Simulation summary

formula; symmetry; theory; remark; energy relative to the composition-weighted average of PdAuAgSn2 and PdAuAgIn2 in their P3m1 forms [meV atom⁻¹]
rhombohedral Pd3Au3Ag3In5Sn; R3; HSE06; doubtful: the cell and its end members may not have kept one structure; -11.03
rhombohedral Pd3Au3Ag3In4Sn2; R3; PBEsol; doubtful: the cell and its end members may not have kept one structure; -17.88